Within ωB97X-D3(BJ), the transition state of the gas-phase protolysis Ru(dmpd)2 + HI → Ru(dmpd)I + Hdmpd (singlet path, step 2 of 2; Hdmpd: 2,4-dimethyl-1,3-pentadiene, dmpd: 2,4-dimethylpentadienyl) is found to have a d(H–C) for the bond formed by the reaction of 1.12 Å and a Mayer bond order for the hydrogen–carbon bond established in the course of the reaction of 0.85.
a single silver adatom on platinum (111) subjected to 1.5% in-plane biaxial compression was studied in r2SCAN+rVV10 (remark: the program warned about an electronic state), where its shortest interatomic distance to Pt at the top of the lowest hopping barrier equals 2.64 Å, its height h at the TS of the most favorable hop, above the top atom of the clean surface equals 2.19 Å, its Bader charge at the saddle point for the most favorable hop equals 0.36 e and its Hirshfeld spin moment (absolute value) of the diffusing adatom at the top of the lowest hopping barrier equals 0.00 μ_B.
Within harmonic transition-state theory on rev-vdW-DF2, the reaction SiH4* + Br* → SiH3* + HBr* on Si-terminated hexagonal MoSi2(10-11) (remark: this method missed its lab check on barriers) is found to have a log10 of the backward rate constant in site⁻¹ s⁻¹ at 300 °C and unit coverages of 3.1.
Within LDA on r2SCAN+rVV10 geometries, a parallel-plate capacitor of wurtzite-type Al0.67Sc0.33N(0001) with both Pt(111) plates grounded (8 cation planes thick, ordered alloy with zigzag chains of the rarer cation, fcc Pt strained to fit the film, single domain, with 1/3 O added for each outermost cation at its top interface, polarized away from the top interface) (remark: not checked against measurements; an interface reacted) is found to have a change in conduction band offset at the top electrode relative to the stoichiometric interface of -0.30 eV.